Calculated properties

r2SCAN+rVV10 gives NbGa3(101) (I4/mmm) on top of CaPtO3(010) (Cmcm) a shortest distance across of 1.76 Å and an interface dipole of -2.37 eV.